Simulation summary

Task: estimate the r2SCAN meta-GGA result for Y<sub>3</sub>Ag<sub>2</sub>Zn<sub>4</sub> (C2/m, No. 12).
Answer: mean Bader effective charge Q<sub>B</sub> of Y 1.67 e, mean Bader effective charge Q<sub>B</sub> of Ag -1.14 e and mean Bader effective charge Q<sub>B</sub> of Zn -0.68 e

Task: estimate the r²SCAN+rVV10 shifted to the HSE06 gap result for Cs3Sc3TiS8 (R-3m).
Answer: calculated blueshift of the absorption onset from the bandgap 0.16 eV, threshold energy for direct absorption of 10 per micrometer 2.73 eV, α<sub>dir</sub>(589 nm) 2.0 per μm and ideal solar cell efficiency for a 0.5 μm thick absorber with direct absorption only 19.8 %

Q: What does r²SCAN+rVV10 give for C<sub>26</sub>H<sub>36</sub>CoN<sub>2</sub>O<sub>14</sub> (P-1, No. 2)?
A: The electron occupation of the 2p subshell per carbon atom is 2.6, the occupied C 2p band centre relative to the VBM is -5.92 eV, the electron occupation of the 2p subshell per oxygen atom is 4.8 and the occupied O 2p band centre relative to the VBM is -5.24 eV.

Task: estimate the r²SCAN+U result for NaCu2MnCl6 (C2/c).
Answer: unsigned quadrupole coupling constant (QCC) of Cu 25.5 MHz, highest-frequency Cu NQR line 14.7 MHz, EFG tensor eigenvalue V<sub>zz</sub> for Mn -3.10 ×10²¹ V/m², asymmetry parameter of the electric field gradient at Mn 0.23, unsigned quadrupole coupling constant (QCC) of Mn 24.7 MHz and highest-frequency Mn NQR line 7.34 MHz